First-principles data

HF2⁻ attack in water that opens the Si(OH)2O(SiH2O) ring (a cluster mimicking strained SiO2) at the Si–O bond of Si(OH)2-O, 3 additional explicit water molecules, 1 M etchant, associative mechanism | B3LYP-D4/C-PCM (remark: this method missed its lab check) | Gibbs energy rise at 25 °C (between the two points that set ωB97M-V's barrier) 19.9 kJ/mol
cleavage of the Si-N bond in Si(OH)3-N(SiH3)2 (Si3N4 cluster model) by aqueous HF in the presence of H3PO4, microsolvated by 3 additional H2O, c(preassociated etchant) = 1 mol/L, associative path | B3LYP-D4/C-PCM (remark: this method missed its lab check; ωB97M-V's Si-N barriers are far below those from measured etch rates) | Gibbs energy rise at 25 °C (between the two points that set ωB97M-V's barrier) 60.6 kJ/mol
NH3-mediated Ta–O bond scission in the Ta2O5 model cluster TaO(OH)2-OTaO(OH)2 in water, pathway with the entering group first bound to the metal, at 1 M etchant with 3 more explicit waters | B3LYP-D4/C-PCM (remark: this method missed its lab check; the metal has fewer neighbors than in many solids, so may react far more easily than its film; the metal may hold too few waters; ωB97M-V's barriers on metals are below measured ones; forms with a further bridge, which can be much lower, were left out) | Gibbs energy rise at 25 °C (between the two points that set ωB97M-V's barrier) 61.8 kJ/mol
aqueous oxidation of the Si-Si bond of SiH3-SiH3 (a cluster model of silicon) by peracetic acid with HF, +3 explicit H2O, [preassociated etchant] = 1 M, one-step oxidation | B3LYP-D4/C-PCM (remark: this method missed its lab check) | Gibbs energy rise at 25 °C (between the two points that set ωB97M-V's barrier) 108.0 kJ/mol
Si–H bond oxidation in Si(OH)3-H by aqueous HO2⁻, multistep oxidation in 1 M etchant with 3 extra explicit solvent waters | B3LYP-D4/C-PCM (remark: this method missed its lab check) | Gibbs energy rise at 25 °C (between the two points that set ωB97M-V's barrier) 62.3 kJ/mol
the aqueous cleavage of the In-O bond of In(OH)F(H2O)-OIn(OH)2(H2O) (a cluster model of In2O3) by H3PO4, 3 further explicit waters, etchant at 1 mol/L, a path on which the metal first binds the new group | B3LYP-D4/C-PCM (remark: this method missed its lab check; the metal has fewer neighbors than in many solids, so may react far more easily than its film; the metal may hold too few waters; ωB97M-V's barriers on metals are below measured ones; forms with a further bridge, which can be much lower, were left out) | Gibbs energy rise at 25 °C (between the two points that set ωB97M-V's barrier) 38.6 kJ/mol
H3PO4-mediated Ge–O bond scission in the GeO2 model cluster GeCl3-OGeH3 in water, 3 additional explicit water molecules, 1 M etchant, associative mechanism | B3LYP-D4/C-PCM (remark: this method missed its lab check) | Gibbs energy rise at 25 °C (between the two points that set ωB97M-V's barrier) 52.1 kJ/mol
acid-assisted Si–Cl hydrolysis of SiCl3-Cl in water (acid: H3O⁺), 3 additional explicit water molecules, 1 M etchant, associative mechanism | B3LYP-D4/C-PCM (remark: this method missed its lab check; probably too high, as the hydronium must stay beside the bond) | Gibbs energy rise at 25 °C (between the two points that set ωB97M-V's barrier) 88.0 kJ/mol
aqueous cleavage of the Si-O bond of Si(CH3)(OH)2-OSiH3 (a cluster model of a low-k organosilicate) by NH2OH (by its O), 3 additional explicit water molecules, 1 M etchant, associative mechanism | B3LYP-D4/C-PCM (remark: this method missed its lab check) | Gibbs energy rise at 25 °C (between the two points that set ωB97M-V's barrier) 98.9 kJ/mol
Si(OH)3–NHBH2 + H2O (aqueous Si–N cleavage assisted by H3PO4, SiBN cluster model), 3 additional explicit water molecules, 1 M etchant, direct pathway without adduct formation | B3LYP-D4/C-PCM (remark: this method missed its lab check; ωB97M-V's Si-N barriers are far below those from measured etch rates) | Gibbs energy rise at 25 °C (between the two points that set ωB97M-V's barrier) 95.5 kJ/mol
the aqueous cleavage of the Sn-O bond of Sn(OH)3-OSn(OH)3 (a cluster model of SnO2) by OH⁻, 4 further explicit waters, etchant at 1 mol/L, hydrolysis | B3LYP-D4/C-PCM (remark: this method missed its lab check; the metal has fewer neighbors than in many solids, so may react far more easily than its film; the metal may hold too few waters; ωB97M-V's barriers on metals are below measured ones; forms with a further bridge, which can be much lower, were left out) | Gibbs energy rise at 25 °C (between the two points that set ωB97M-V's barrier) 46.3 kJ/mol
the aqueous cleavage of the Sn-O bond of Sn(OH)3-OSi(OH)3 (a cluster model of a silicate of Sn) by OH⁻, 3 further explicit waters, etchant at 1 mol/L, hydrolysis | B3LYP-D4/C-PCM (remark: this method missed its lab check; rough, as its top isn't a saddle; the metal has fewer neighbors than in many solids, so may react far more easily than its film; the metal may hold too few waters; ωB97M-V's barriers on metals are below measured ones; forms with a further bridge, which can be much lower, were left out) | Gibbs energy rise at 25 °C (between the two points that set ωB97M-V's barrier) 33.2 kJ/mol